Pd7Cu4Ga in P-3m1 was studied in r2SCAN, where its avg. Bader charge (Pd) equals -0.24 e, its avg. Bader charge (Cu) equals 0.25 e and its avg. Bader charge (Ga) equals 0.71 e.
orthorhombic La2AgAl3 in Fmmm, no. 69 was studied in r2SCAN, where its avg. Bader charge (La) equals 1.39 e, its avg. Bader charge (Ag) equals -1.30 e and its avg. Bader charge (Al) equals -0.49 e.
trigonal NiAuIn2 in P-3m1, no. 164 was studied in r2SCAN, where its avg. Bader charge (Ni) equals -0.33 e, its avg. Bader charge (Au) equals -0.83 e and its avg. Bader charge (In) equals 0.58 e.
Within r2SCAN, monoclinic Sc8IrPd2 in C2/m, no. 12 is found to have an avg. Bader charge (Sc) of 1.31 e, an avg. Bader charge (Ir) of -3.98 e and an avg. Bader charge (Pd) of -3.26 e.
orthorhombic Zn3Ti2O7 in Cmc21, no. 36 was studied in r2SCAN, where its avg. Bader charge (Zn) equals 1.36 e, its avg. Bader charge (Ti) equals 2.35 e and its avg. Bader charge (O) equals -1.25 e.
Within r2SCAN+rVV10, monoclinic KHgSnBr5 in C2/c, no. 15 is found to have an avg. Bader charge (K) of 0.87 e, an avg. Bader charge (Hg) of 0.71 e, an avg. Bader charge (Sn) of 1.21 e and an avg. Bader charge (Br) of -0.56 e.
Within r2SCAN+rVV10, orthorhombic SnBi3Sb4 in Amm2, no. 38 is found to have an avg. Bader charge (Sn) of 0.31 e, an avg. Bader charge (Bi) of 0.25 e and an avg. Bader charge (Sb) of -0.26 e.
orthorhombic CsEuZnSe3 in Cmcm, no. 63 was studied in r2SCAN+rVV10, where its avg. Bader charge (Cs) equals 0.81 e, its avg. Bader charge (Eu) equals 1.66 e, its avg. Bader charge (Zn) equals 0.73 e and its avg. Bader charge (Se) equals -1.07 e.